DFT results

| crystal | symmetry | theory | principal EFG component Vzz at the O site [×10²¹ V/m²] | asymmetry parameter of the electric field gradient at O | O quadrupolar coupling magnitude [MHz] | frequency of the uppermost O NQR line [MHz] |
|---|---|---|---|---|---|---|
| BaPdUO6 | P-31c | r2SCAN | 11.3 | 0.22 | 6.98 | 2.07 |